Calculated properties

Q: What does r²SCAN give for the (100) surface of Hf15VO32 (space group Cm)?
A: The surface energy per unit area is 1.26 J/m^2.

Q: What does the study of a defect (r²SCAN+rVV10, against HSE06's band edges) give for Mn on Si's site in CdI2-type SiS2 (space group P-3m1)?
A: The energy of formation of the defect with the Fermi energy at the gap centre, in the growth limit that favours it is -0.21 eV.

Task: estimate the r²SCAN result for cubic ZnMg₃S₄ (space group P-43m, cubic).
Answer: volumetric mass density 2.53 g cm⁻³, ΔE vs. competing phases 35 meV per atom and energy of cohesion 3.77 eV atom⁻¹

Q: What does r²SCAN, against HSE06's band edges give for Na_{Sr} in tetragonal HfSr₂O₄ (space group P4₂/ncm, tetragonal)?
A: The deepest defect level measured from the nearest band edge is 1.13 eV and the acceptor ionization energy ΔE_A from the valence band edge is 1.13 eV.

Task: estimate the r²SCAN result for rhombohedral Co₆Fe (space group R-3m, rhombohedral).
Answer: formation energy from the elements -0.05 eV atom⁻¹

Q: What does DFT-LDA give for triclinic Ga₃Ca₃N₅ (10-1) (space group P-1, triclinic)?
A: The E_vac − E_VBM is 3.82 eV.

Task: estimate the RPBE result for hexagonal Hf₃CaN₄ (0001) (space group P6₃/mmc, hexagonal).
Answer: DFT-RPBE adsorption energy E_ads of O -1.56 eV

Q: What does r²SCAN+rVV10 give for orthorhombic SnSr₂S₄ (space group Ama2, orthorhombic)?
A: The volumetric mass density is 3.75 g cm⁻³, the ΔE vs. competing phases is 20 meV per atom and the energy of cohesion is 4.46 eV atom⁻¹.
Measurements on SnSr2S4 (orthorhombic) find a density of 3.76 g/cm³ (calculated from X-ray cell).

Q: What does RPA, on RPBE's structures give for the (001) surface of Cr3Ni (space group Cmmm)?
A: The RPA adsorption energy of CO is -1.42 eV.

Q: What does r²SCAN give for the (130) surface of Zr2V3Si4 (space group Pnma)?
A: The E_vac − E_F is 3.99 eV.

Q: What does r²SCAN give for orthorhombic CoMgSi₂ (100) (space group Cmcm, orthorhombic) (spin-paired calculation)?
A: The surface energy per unit area is 1.32 J/m^2.

Q: What does r²SCAN give for tetragonal WZr₂Si₂ (001) (space group P4/mbm, tetragonal) (slab: large)?
A: The energy of sulfur adsorption with the regularized-restored SCAN (r²SCAN) functional is -4.27 eV.

Q: What does r²SCAN give for Va_{Lu} (q = 0) in triclinic Hf₃Lu₄O₁₂ (space group P-1, triclinic)?
A: The total magnetic moment change ΔM upon vacancy formation is 1 Bohr magnetons.

Q: What does r²SCAN give for orthorhombic Ru₃PbO₈ (space group Immm, orthorhombic)?
A: The maximum local moment m_max is 1.01 Bohr magnetons and the magnetic polarization J is 0.17 T.

Task: estimate the r²SCAN result for Nb5In2 (space group I4/mmm).
Answer: computed bandgap energy 0.00 eV

Task: estimate the r²SCAN+U result for monoclinic Fe₂TiO₅ (ferric titanate) (space group C2/c, monoclinic).
Answer: maximum local moment m_max 3.84 Bohr magnetons, magnetic polarization J 0.00 T and E(lowest non-FM order) − E(FM) -151 meV per magnetic atom

Q: What does r²SCAN give for Cᵢ in thortveitite-type scandium pyrogermanate (remark: with the framework broken)?
A: The binding energy of a single interstitial C atom is -4.41 eV.

Task: estimate the r²SCAN+rVV10 result for tetragonal Al₂InAu₆ (112) (space group I4/mmm, tetragonal).
Answer: surface energy per unit area 0.95 J/m^2

Q: What does HSE give for triclinic CrGa₇La₈O₂₄ (space group P-1, triclinic)?
A: The magnetic moment is 0.07 μB per atom.

Q: What does r²SCAN give for Va_{N} (q = 0) in monoclinic HfY₅N₆ (space group C2/m, monoclinic)?
A: The total magnetic moment change ΔM upon vacancy formation is 0.00 Bohr magnetons.

Task: estimate the the study of doping limits (r²SCAN+rVV10, against HSE06's band edges) result for Zn3WN4 (space group Pmn21).
Answer: depth of the n-type pinning level below the bottom of the conduction band 0.46 eV, p-type dopability limit above the valence band edge 0.86 eV and larger of the n-type and p-type doping limits 0.86 eV

Q: What does r²SCAN+rVV10 give for tetragonal SnIn₂ZnSb₄ (space group I-4, tetragonal)?
A: The computed bandgap energy is 0.10 eV.

Q: What does r²SCAN give for rhombohedral RbBS₂ (space group R-3c, rhombohedral)?
A: The volumetric mass density is 2.42 g cm⁻³, the ΔE vs. competing phases is -44 meV per atom and the energy of cohesion is 4.22 eV atom⁻¹.

Q: What does HSE give for monoclinic Al₇MgLa₂₄O₄₈ (space group Cm, monoclinic)?
A: The V/N is 15.5 Å3/atom.